DFT results

Crystal & Space group & Case & Method & Remark & Result & measured \\
\hline
monoclinic CsO$_{4}$Sb$_{2}$Tl & C2 & - & an optimally tuned hybrid with spin-orbit coupling & - & calculated band gap 3.44 eV & - \\
NbBr5 & P-1 & - & r²SCAN+rVV10 & - & density 4.45 g/cm³; energy above competing phases -106 meV/atom; cohesive energy 3.37 eV/atom & NbBr5 (phase not stated): density 4.36 g/cm³ \\
rhombohedral Al$_{2}$As$_{2}$Sr & R$\bar{3}$m & temperature: 300, grain: 50 & Boltzmann equation in PET-MAD, on a structure that the potential relaxed and DFT didn't & - & share of the lattice thermal conductivity that is tunnelling between modes at 300 K by the Boltzmann equation in a learned potential 1 %; share of the heat-carrying phonons' scattering that is by four-phonon collisions at 300 K by the Boltzmann equation in a learned potential 8 %; free path beyond which half of the heat is carried at 300 K by the Boltzmann equation in a learned potential 43.6 nm; mean lattice thermal conductivity in grains of 50 nm at 300 K by the Boltzmann equation in a learned potential 6.33 W/(m K) & - \\
B2 BrTl & - & carriers: electrons & a thermal average over PBEsol's bands (fitted to HSE06's, with spin-orbit coupling) & - & electrons' conductivity mass on HSE06's bands 0.304 mₑ & - \\
trigonal C$_{2}$CsPtRb & P3m1 & - & r²SCAN+rVV10 & - & formation energy -0.14 eV per atom & - \\
TlCuSb2Te4 & R3m & - & DFT-r2SCAN & - & magnetic moment 0.00 μB per atom & - \\
orthorhombic PtSiY & Pnma & - & DFT-r2SCAN & - & magnetic moment 0.00 μB per atom & - \\
tetragonal H$_{4}$Li$_{2}$Na$_{2}$Pd & I4/mmm & - & phonons alone in r²SCAN, at 300 K & - & mean free path of electrons at 300 K in r2SCAN 30.9 nm & - \\
orthorhombic Cr$_{2}$SSe & C222 & - & DFT-r2SCAN & - & formation energy -0.67 eV per atom & - \\
tetragonal LiNa$_{2}$S$_{4}$V & I$\bar{4}$2m & - & DFT-r2SCAN & - & static dielectric constant 13.0 & - \\
Li6AlSn & P4/mmm & - & DFT-r2SCAN & - & magnetic moment 0.00 μB per atom & - \\
tetragonal CoGa$_{5}$Lu & P4/mmm & - & DFT-PBEsol & - & phonon-limited resistivity at 300 K 12.7 μΩ cm & - \\
NaOH & Pmn21 & - & DFT-r2SCAN & - & energy above competing phases 45 meV/atom & - \\
monoclinic FKMoO$_{3}$ & P2$_{1}$/m & - & DFT-HSE06 & - & calculated band gap 4.88 eV & - \\
tetragonal AlO$_{4}$Sb & I4$_{1}$md & - & DFT-HSE06 & - & volume 10.2 Å³ per atom & - \\
CuSnSbSe3 & Pmn21 & - & DFT-r2SCAN & - & calculated Kane energy of the transition across the least direct gap 0.00 eV & - \\
rhombohedral FOSc & R$\bar{3}$m & - & DFT-HSE06 & - & calculated least direct gap 6.32 eV & - \\
tetragonal CuKO & I4/mmm & - & DFT-HSE06 & - & calculated band gap 2.90 eV & - \\
orthorhombic Ag$_{2}$Nb$_{4}$O$_{11}$ & Cmm2 & - & DFT-HSE06 & - & formation energy -2.27 eV per atom & - \\
schiavinatoite (BNbO$_{4}$) & - & - & r²SCAN with independent particles and HSE06's gap, at 589 nm & - & refractive index at 589 nm 2.30 & - \\
tetragonal GaHYbZn & P4/nmm & - & DFT-PBEsol & - & phonon-limited resistivity at 300 K along the best direction 12.56 μΩ cm; ratio of the highest to the lowest resistivity by direction 3.58; phonon-limited resistivity at 77 K by Ziman's formula 2.97 μΩ cm; rise of the phonon-limited resistivity with temperature at 300 K 0.39 % per K; Drude lifetime of the electrons at 300 K 15.8 fs; plasma energy in PBEsol 4.33 eV & - \\
rhombohedral Hf$_{2}$ReTa$_{3}$ & R$\bar{3}$m & - & isotropic Eliashberg theory in PBEsol & - & superconducting temperature by isotropic Eliashberg theory 1.4 K & - \\
Li4Ag2Te3 & P-3m1 & - & DFT-PBEsol & - & density 5.11 g/cm³ & - \\
triclinic GeLi$_{2}$O$_{5}$Ti & P1 & gap: G0W0 & the Bethe-Salpeter equation (on r²SCAN's bands, from G0W0's gap) & - & calculated photon energy of the first bright exciton (counted from G0W0's gap) 5.48 eV & - \\
orthorhombic C$_{4}$Ca$_{2}$LiSc & Immm & - & DFT-r2SCAN & - & volume 14.0 Å³ per atom & - \\
cubic Cl$_{8}$MgNa$_{6}$ & Fm$\bar{3}$m & - & DFT-r2SCAN & without LO-TO splitting & highest zone-center phonon 279 cm⁻¹ & - \\
Hf3ZrO4Se4 & R3 & - & DFT-HSE06 & - & calculated band gap 3.09 eV & - \\
CsKAu2 & P-6m2 & - & r²SCAN+rVV10 & - & magnetic moment 0.00 μB per atom & - \\
InGaS2 & Pmn21 & - & DFT-HSE06 & - & calculated band gap 2.45 eV & - \\
cubic Cl$_{2}$Hg$_{3}$Se$_{2}$ & I2$_{1}$3 & - & DFT-r2SCAN & - & electronic permittivity 5.32; lowest optical vibration at Γ 21 cm⁻¹; highest vibration at Γ, with the longitudinal shift 222 cm⁻¹; mean frequency of the polar vibrations 45 cm⁻¹ & - \\
rhombohedral Li$_{2}$PdPt & R$\bar{3}$m & - & DFT-r2SCAN & - & magnetic moment 0.00 μB per atom & - \\
monoclinic CoP$_{2}$ & P2$_{1}$/c & - & DFT-PBEsol & - & static dielectric constant 33.5 & - \\